Calculated properties

Crystal; Space group; System; Method; Remark; Result
isoferroplatinum (FePt3); -; -; PBE; not the ground state; Debye temperature from elastic constants 301.3 K
NbTa2Si6; C222; biaxially strained by -1.6% in the (100) plane; PET-OMat-S (machine-learned potential); -; "strain energy Es 10.56 meV/atom; average in-plane normal stress (+ tensile, − compressive) -7.433 GPa"
SrK3; Pm-3m; -; r2SCAN; -; bulk modulus K 5 GPa
SnCoNa2O4; C2/m; (001) plane strained biaxially by +2%, remaining dimensions unchanged; r2SCAN+rVV10; doubtful: the result may have an error that comes from the set-up or the analysis; CBM effective mass 0.39 mₑ